{"compound": "Np2Pd2In", "space_group": "P4/mbm", "method": "HSE06", "remark": "not the ground state", "DOS within ~0.2 eV of EF [states/eV per atom]": 0.494, "spin polarisation in the vicinity of the Fermi level [%]": 7.62, "maximum local spin moment [μ_B]": 3.730}